Calculated properties

The 48 Ga atoms in amorphous In-Ga-Zn oxide (In:Ga:Zn = 1:4:1) (defect-free, quenched sample 3) was studied in HSE06 on r2SCAN geometries (remark: such values missed their lab check; a learned potential made the glass), where its average magnitude of the ⁷¹Ga quadrupole coupling constant C_Q over all Ga atoms equals 16.4 MHz, its average magnitude of C_Q(⁷¹Ga) for the 31 Ga atoms bonded to 4 O equals 17.3 MHz and its average magnitude of C_Q(⁷¹Ga) for the 16 Ga atoms bonded to 5 O equals 15.0 MHz.
The 6 Ga atoms in amorphous InGaZnO_x (In/Ga/Zn molar ratio 5/1/6) (sample 7, generated by quenching, no defect introduced) was studied in HSE06 on r2SCAN geometries (remark: such values missed their lab check; a learned potential made the glass), where its average magnitude of the ⁷¹Ga quadrupole coupling constant C_Q over all Ga atoms equals 13.2 MHz.
Within r2SCAN meta-GGA, the 36 Ga atoms in amorphous In-Ga-Zn oxide (In:Ga:Zn = 2:3:1) (defect-free, quenched sample 4) (remark: such values missed their lab check; a learned potential made the glass) is found to have an average magnitude of the ⁷¹Ga quadrupole coupling constant C_Q over all Ga atoms of 13.6 MHz, an average magnitude of C_Q(⁷¹Ga) for the 24 Ga atoms bonded to 4 O of 13.7 MHz and an average magnitude of C_Q(⁷¹Ga) for the 10 Ga atoms bonded to 5 O of 13.7 MHz.
The 60 Ga atoms in amorphous gallium zinc oxide with an atomic Ga:Zn ratio of 5:1 (sample 8, generated by quenching, no defect introduced) was studied in r2SCAN meta-GGA (remark: such values missed their lab check; a learned potential made the glass), where its average magnitude of the ⁷¹Ga quadrupole coupling constant C_Q over all Ga atoms equals 15.3 MHz, its average magnitude of C_Q(⁷¹Ga) for the 33 Ga atoms bonded to 4 O equals 15.2 MHz and its average magnitude of C_Q(⁷¹Ga) for the 25 Ga atoms bonded to 5 O equals 15.2 MHz.